At the HSE06-D3(BJ) on r2SCAN+rVV10 geometries level, a bilayer of boron phosphide on MoSSe (Se-Mo-S from the bottom) sliding from AbA Bc to AbA Ca stacking (stacking listed bottom to top, anions in uppercase, layers strained to a common in-plane lattice constant) (remark: not checked against measurements; only one of the two stackings is stable, so it can't switch) shows a change in the electrostatic potential offset (upper vacuum plateau minus lower) of -24.0 mV and a half the magnitude of the change in 2D out-of-plane polarization on switching of 0.106 pC/m. At the DFT (LDA) level, the ZrSSe-on-ZrSe₂ bilayer, with the ZrSSe layer ordered Se-Zr-S upward, going from AbC AcB to AbC BaC stacking by sliding (stacking listed bottom to top, anions in uppercase, layers strained to a common in-plane lattice constant) (remark: not checked against measurements; rough, as the gap is nearly or fully closed) shows a change in the electrostatic potential offset (upper vacuum plateau minus lower) of -248.6 mV, a half the magnitude of the change in 2D out-of-plane polarization on switching of 1.101 pC/m, a ΔE_slide out of the AbC AcB stacking configuration of 14.93 meV per unit cell, a sliding barrier per area out of AbC AcB stacking of 1.271 meV/Å^2, a ΔE_slide out of the AbC BaC stacking configuration of 11.22 meV per unit cell and a maximum lateral shear stress between the layers, starting from AbC AcB stacking of 290 MPa. According to HSE06-D3(BJ) on r2SCAN+rVV10 geometries, the SnSSe-on-PtSe₂ bilayer, with the SnSSe layer ordered S-Sn-Se upward, going from AbC AcB to AbC BaC stacking by sliding (stacking listed bottom to top, anions in uppercase, layers strained to a common in-plane lattice constant) (remark: not checked against measurements) has a change in the electrostatic potential offset (upper vacuum plateau minus lower) of -154.3 mV and a half the magnitude of the change in 2D out-of-plane polarization on switching of 0.683 pC/m. According to HSE06-D3(BJ) on r2SCAN+rVV10 geometries, a bilayer of GaSe-type GaInSe2 (Se-In-Ga-Se from the bottom) on SnSe2 sliding from AbC AbbA to AbC BccB stacking (sites lettered from the bottom, anions in capitals, strained to a common lattice) (remark: not checked against measurements) has a change in the electrostatic potential offset (upper vacuum plateau minus lower) of -1.2 mV and a half the magnitude of the change in 2D out-of-plane polarization on switching of 0.005 pC/m. According to HSE06-D3(BJ) on r2SCAN+rVV10 geometries, the SnSSe-on-ZrSe₂ bilayer, with the SnSSe layer ordered S-Sn-Se upward, going from AbC AcB to AbC BaC stacking by sliding (stacking listed bottom to top, anions in uppercase, layers strained to a common in-plane lattice constant) (remark: not checked against measurements) has a change in the electrostatic potential offset (upper vacuum plateau minus lower) of -89.3 mV and a half the magnitude of the change in 2D out-of-plane polarization on switching of 0.396 pC/m. According to HSE06-D3(BJ) on r2SCAN+rVV10 geometries, monolayer MgBr₂ sliding on monolayer ZrSe₂ from the antiparallel AbC AcB to the antiparallel AbC BaC configuration (stacking listed bottom to top, anions in uppercase, layers strained to a common in-plane lattice constant) (remark: not checked against measurements) has a change in the electrostatic potential offset (upper vacuum plateau minus lower) of -32.5 mV and a half the magnitude of the change in 2D out-of-plane polarization on switching of 0.144 pC/m. According to HSE06-D3(BJ) on r2SCAN+rVV10 geometries, a bilayer of SnSSe (S-Sn-Se from the bottom) on SnS2 sliding from AbC AbC to AbC BcA stacking (sites lettered from the bottom, anions in capitals, strained to a common lattice) (remark: not checked against measurements) has a change in the electrostatic potential offset (upper vacuum plateau minus lower) of -0.4 mV and a half the magnitude of the change in 2D out-of-plane polarization on switching of 0.002 pC/m. According to r2SCAN+rVV10, a bilayer of α-In2Se3-type Al2Se3 (fourfold side down) sliding from AbBcA BaAcB to AbBcA CbBaC stacking (sites lettered from the bottom, anions in capitals) (remark: not checked against measurements; rough, as the gap is nearly or fully closed) has a change in the electrostatic potential offset (upper vacuum plateau minus lower) of 4.5 mV, a half the magnitude of the change in 2D out-of-plane polarization on switching of 0.020 pC/m, an interlayer binding energy (in AbBcA BaAcB stacking) of 15.31 meV/Å² and a peak interlayer shear stress (out of AbBcA BaAcB stacking) of 270 MPa.